{"compound": "Zr6ZnIn5", "space_group": "Cmmm", "method": "r2SCAN", "bare intraband plasma frequency ħω_p [eV]": 4.46, "minimum unscreened plasma energy over polarizations [eV]": 3.24, "energy of the lowest-lying plasmon [eV]": 14.31, "solar absorptivity of the opaque material [%]": 47, "fraction of daylight transmitted by a 10-nm-thick film [%]": 30, "width of the energy range where the principal components of Re ε differ in sign [eV]": 0.00}
{"compound": "Y2Ni3ZnGa4", "space_group": "P-4m2", "method": "r2SCAN", "bare intraband plasma frequency ħω_p [eV]": 4.78, "minimum unscreened plasma energy over polarizations [eV]": 3.14, "energy of the lowest-lying plasmon [eV]": 14.08, "quasi-static Q_LSPR (−ε1/ε2) at 633 nm": 0.65, "solar absorptivity of the opaque material [%]": 36, "fraction of daylight transmitted by a 10-nm-thick film [%]": 36}
{"compound": "ZrAgB", "space_group": "R3m", "method": "r2SCAN", "bare intraband plasma frequency ħω_p [eV]": 2.38, "minimum unscreened plasma energy over polarizations [eV]": 1.47, "energy of the lowest-lying plasmon [eV]": 15.64, "quasi-static Q_LSPR (−ε1/ε2) at 633 nm": 0.43, "solar absorptivity of the opaque material [%]": 39, "fraction of daylight transmitted by a 10-nm-thick film [%]": 30}
{"compound": "vanadium-gallium", "space_group": "Cmcm, #63", "method": "r2SCAN", "bare intraband plasma frequency ħω_p [eV]": 2.07, "minimum unscreened plasma energy over polarizations [eV]": 1.99, "energy of the lowest-lying plasmon [eV]": 19.22, "solar absorptivity of the opaque material [%]": 41, "fraction of daylight transmitted by a 10-nm-thick film [%]": 18, "width of the energy range where the principal components of Re ε differ in sign [eV]": 0.00}
{"compound": "Y4SiSe2S", "space_group": "P2/m, #10", "method": "r2SCAN", "bare intraband plasma frequency ħω_p [eV]": 4.13, "minimum unscreened plasma energy over polarizations [eV]": 3.67, "energy of the lowest-lying plasmon [eV]": 16.85, "solar absorptivity of the opaque material [%]": 57, "fraction of daylight transmitted by a 10-nm-thick film [%]": 54, "width of the energy range where the principal components of Re ε differ in sign [eV]": 0.00}
{"compound": "Ca3Pt3CuAs4", "space_group": "Pmmm", "method": "r2SCAN", "bare intraband plasma frequency ħω_p [eV]": 3.44, "minimum unscreened plasma energy over polarizations [eV]": 3.24, "energy of the lowest-lying plasmon [eV]": 15.83, "solar absorptivity of the opaque material [%]": 53, "fraction of daylight transmitted by a 10-nm-thick film [%]": 38, "width of the energy range where the principal components of Re ε differ in sign [eV]": 0.00}
{"compound": "LaHfGe3", "space_group": "P63/mmc, #194", "method": "r2SCAN", "bare intraband plasma frequency ħω_p [eV]": 3.21, "minimum unscreened plasma energy over polarizations [eV]": 3.11, "energy of the lowest-lying plasmon [eV]": 15.45, "solar absorptivity of the opaque material [%]": 46, "fraction of daylight transmitted by a 10-nm-thick film [%]": 21, "width of the energy range where the principal components of Re ε differ in sign [eV]": 0.00}
{"compound": "Hf2Ni3Sn2", "space_group": "R3m, #160", "method": "r2SCAN", "bare intraband plasma frequency ħω_p [eV]": 2.46, "energy of the lowest-lying plasmon [eV]": 16.68, "solar absorptivity of the opaque material [%]": 53, "fraction of daylight transmitted by a 10-nm-thick film [%]": 25, "width of the energy range where the principal components of Re ε differ in sign [eV]": 0.00, "absorptive part ε2 of the interband dielectric function averaged from 800 to 2500 nm": 21}
{"compound": "TbNi4Si", "space_group": "Cmmm", "method": "r2SCAN", "bare intraband plasma frequency ħω_p [eV]": 4.42, "minimum unscreened plasma energy over polarizations [eV]": 3.84, "energy of the lowest-lying plasmon [eV]": 16.74, "quasi-static Q_LSPR (−ε1/ε2) at 633 nm": 0.44, "solar absorptivity of the opaque material [%]": 34, "fraction of daylight transmitted by a 10-nm-thick film [%]": 28}
{"compound": "La3ZnSn", "space_group": "C2/m, #12", "method": "r2SCAN", "bare intraband plasma frequency ħω_p [eV]": 2.16, "minimum unscreened plasma energy over polarizations [eV]": 1.89, "energy of the lowest-lying plasmon [eV]": 11.94, "quasi-static Q_LSPR (−ε1/ε2) at 633 nm": 0.12, "solar absorptivity of the opaque material [%]": 42, "fraction of daylight transmitted by a 10-nm-thick film [%]": 23}
{"compound": "HfNb2Au6", "space_group": "R-3m", "method": "r2SCAN", "bare intraband plasma frequency ħω_p [eV]": 3.10, "minimum unscreened plasma energy over polarizations [eV]": 2.87, "energy of the lowest-lying plasmon [eV]": 12.33, "quasi-static Q_LSPR (−ε1/ε2) at 633 nm": 0.18, "solar absorptivity of the opaque material [%]": 40, "fraction of daylight transmitted by a 10-nm-thick film [%]": 15}
{"compound": "RhCu6Au", "space_group": "P4/mmm, #123", "method": "r2SCAN", "bare intraband plasma frequency ħω_p [eV]": 5.41, "minimum unscreened plasma energy over polarizations [eV]": 5.35, "quasi-static Q_LSPR (−ε1/ε2) at 633 nm": 0.57, "solar absorptivity of the opaque material [%]": 32, "fraction of daylight transmitted by a 10-nm-thick film [%]": 23, "width of the energy range where the principal components of Re ε differ in sign [eV]": 0.00}
{"compound": "Ni3Cu2Ga8", "space_group": "Cmmm", "method": "r2SCAN", "bare intraband plasma frequency ħω_p [eV]": 6.30, "minimum unscreened plasma energy over polarizations [eV]": 5.73, "energy of the lowest-lying plasmon [eV]": 14.96, "quasi-static Q_LSPR (−ε1/ε2) at 633 nm": 0.35, "solar absorptivity of the opaque material [%]": 31, "fraction of daylight transmitted by a 10-nm-thick film [%]": 26}
{"compound": "SrCoIrP2", "space_group": "I-4m2, #119", "method": "r2SCAN", "bare intraband plasma frequency ħω_p [eV]": 4.25, "energy of the lowest-lying plasmon [eV]": 17.61, "solar absorptivity of the opaque material [%]": 50, "fraction of daylight transmitted by a 10-nm-thick film [%]": 38, "width of the energy range where the principal components of Re ε differ in sign [eV]": 0.00, "absorptive part ε2 of the interband dielectric function averaged from 800 to 2500 nm": 18}
{"compound": "Mg3Rh5Si2", "space_group": "P4/mbm, #127", "method": "r2SCAN", "bare intraband plasma frequency ħω_p [eV]": 3.19, "minimum unscreened plasma energy over polarizations [eV]": 2.51, "energy of the lowest-lying plasmon [eV]": 19.28, "quasi-static Q_LSPR (−ε1/ε2) at 633 nm": 0.22, "solar absorptivity of the opaque material [%]": 42, "fraction of daylight transmitted by a 10-nm-thick film [%]": 31}
{"compound": "LaZnTl", "space_group": "P63/mmc", "method": "r2SCAN", "bare intraband plasma frequency ħω_p [eV]": 2.81, "minimum unscreened plasma energy over polarizations [eV]": 2.17, "energy of the lowest-lying plasmon [eV]": 11.51, "quasi-static Q_LSPR (−ε1/ε2) at 633 nm": 0.09, "solar absorptivity of the opaque material [%]": 45, "fraction of daylight transmitted by a 10-nm-thick film [%]": 28}
{"compound": "Ti3C2O", "space_group": "C2/m", "method": "r2SCAN", "bare intraband plasma frequency ħω_p [eV]": 4.62, "minimum unscreened plasma energy over polarizations [eV]": 4.10, "energy of the lowest-lying plasmon [eV]": 11.50, "solar absorptivity of the opaque material [%]": 47, "fraction of daylight transmitted by a 10-nm-thick film [%]": 54, "width of the energy range where the principal components of Re ε differ in sign [eV]": 0.00}
{"compound": "ScRh2Sn2", "space_group": "Pmmn, #59", "method": "r2SCAN", "bare intraband plasma frequency ħω_p [eV]": 3.83, "minimum unscreened plasma energy over polarizations [eV]": 2.61, "energy of the lowest-lying plasmon [eV]": 14.11, "solar absorptivity of the opaque material [%]": 48, "fraction of daylight transmitted by a 10-nm-thick film [%]": 31, "width of the energy range where the principal components of Re ε differ in sign [eV]": 0.00}
{"compound": "Ta2ReBe2", "space_group": "P4/mbm, #127", "method": "r2SCAN", "bare intraband plasma frequency ħω_p [eV]": 3.86, "minimum unscreened plasma energy over polarizations [eV]": 3.07, "energy of the lowest-lying plasmon [eV]": 22.45, "solar absorptivity of the opaque material [%]": 45, "fraction of daylight transmitted by a 10-nm-thick film [%]": 19, "width of the energy range where the principal components of Re ε differ in sign [eV]": 0.00}
{"compound": "La2NiSn3", "space_group": "Pmm2, #25", "method": "r2SCAN", "bare intraband plasma frequency ħω_p [eV]": 2.09, "energy of the lowest-lying plasmon [eV]": 12.88, "solar absorptivity of the opaque material [%]": 48, "fraction of daylight transmitted by a 10-nm-thick film [%]": 30, "width of the energy range where the principal components of Re ε differ in sign [eV]": 0.00, "absorptive part ε2 of the interband dielectric function averaged from 800 to 2500 nm": 34}
{"compound": "LaPtIn2", "space_group": "Cmcm, #63", "method": "r2SCAN", "bare intraband plasma frequency ħω_p [eV]": 3.43, "minimum unscreened plasma energy over polarizations [eV]": 3.14, "energy of the lowest-lying plasmon [eV]": 12.25, "solar absorptivity of the opaque material [%]": 44, "fraction of daylight transmitted by a 10-nm-thick film [%]": 21, "width of the energy range where the principal components of Re ε differ in sign [eV]": 0.00}
{"compound": "La4As3O4", "space_group": "Amm2, #38", "method": "r2SCAN", "bare intraband plasma frequency ħω_p [eV]": 1.61, "minimum unscreened plasma energy over polarizations [eV]": 0.22, "energy of the lowest-lying plasmon [eV]": 1.10, "interband transition threshold [eV]": 2.46, "spectral width of the transmission window above the plasmon [eV]": 1.36, "solar absorptivity of the opaque material [%]": 72}
{"compound": "BaZn2SnBi", "space_group": "P4/nmm, #129", "method": "r2SCAN+rVV10", "bare intraband plasma frequency ħω_p [eV]": 4.54, "minimum unscreened plasma energy over polarizations [eV]": 1.34, "energy of the lowest-lying plasmon [eV]": 11.35, "solar absorptivity of the opaque material [%]": 43, "fraction of daylight transmitted by a 10-nm-thick film [%]": 17, "width of the energy range where the principal components of Re ε differ in sign [eV]": 0.26}
{"compound": "Hf3Ti2As3", "space_group": "P63/mcm, #193", "method": "r2SCAN", "bare intraband plasma frequency ħω_p [eV]": 2.54, "minimum unscreened plasma energy over polarizations [eV]": 2.22, "energy of the lowest-lying plasmon [eV]": 19.88, "solar absorptivity of the opaque material [%]": 44, "fraction of daylight transmitted by a 10-nm-thick film [%]": 23, "width of the energy range where the principal components of Re ε differ in sign [eV]": 0.00}